Measurements on AgInSe2 (chalcopyrite, I-42d) find a bulk modulus of 42 GPa. We ran r2SCAN+rVV10 on AgInSe2 in R3m, No. 160 and found that its bulk elastic modulus is 63 GPa.
We ran PBEsol on MoRe3O8 in P2 and found that its bulk elastic modulus is 292 GPa.
As measured, AlSb (zincblende, F-43m) has a bulk modulus of 58 GPa. We ran r2SCAN on AlSb in Pm-3n, No. 223 and found that its bulk elastic modulus is 42 GPa.
When Sc5B4N3 in P-3m1, No. 164 is calculated with r2SCAN, the bulk elastic modulus is 203 GPa.
When MgNiPt2O6 in R3 is calculated with r2SCAN+U, the bulk elastic modulus is 189 GPa.
We ran r2SCAN on marcasite FeTe2 in Pnnm, No. 58 and found that its bulk elastic modulus is 97 GPa.
When CaMnSiS4 in Ama2 is calculated with r2SCAN, the bulk elastic modulus is 43 GPa.
We ran r2SCAN+rVV10 on SrPdO3 in Pnma, No. 62 and found that its bulk elastic modulus is 162 GPa.
When Li3LaSb2 in P-3m1, No. 164 is calculated with r2SCAN, the bulk elastic modulus is 43 GPa.
We ran r2SCAN on Ta3W2Al in P4/mmm, No. 123 and found that its bulk elastic modulus is 220 GPa.
When Ba2Ta5Nb10O32 in P1 is calculated with r2SCAN, the bulk elastic modulus is 140 GPa.
We ran r2SCAN on Y4Mg3Ag10 in Cmce, No. 64 and found that its bulk elastic modulus is 78 GPa.
When ScRu2Ge2 in I4/mmm, No. 139 is calculated with r2SCAN, the bulk elastic modulus is 156 GPa.
When In6SnO7(OH)7 in P1, No. 1 is calculated with r2SCAN, the bulk elastic modulus is 139 GPa.
When LiAlSiS4 in Pc, No. 7 is calculated with r2SCAN, the bulk elastic modulus is 34 GPa.
When Zr5AlSi2N in C2/c, No. 15 is calculated with r2SCAN, the bulk elastic modulus is 146 GPa.
When V5S8 in C2/m, No. 12 is calculated with r2SCAN, the bulk elastic modulus is 71 GPa.
We ran r2SCAN on TaMo3 in Immm and found that its bulk elastic modulus is 257 GPa.
When Ca2ScTaO6 in P21/m is calculated with r2SCAN, the bulk elastic modulus is 166 GPa.
When Ge2ON2 in Cmc21 is calculated with r2SCAN, the bulk elastic modulus is 85 GPa.
When MnTiO4 in Cmmm, No. 65 is calculated with r2SCAN, the bulk elastic modulus is 244 GPa.
When L21 Fe2TiGe is calculated with PBEsol, the bulk elastic modulus is 235 GPa.
We ran PBEsol on Y4GaS3 in R-3m, No. 166 and found that its bulk elastic modulus is 90 GPa.
When Tl2BaSnTe4 in Pnma is calculated with r2SCAN+rVV10, the bulk elastic modulus is 21 GPa.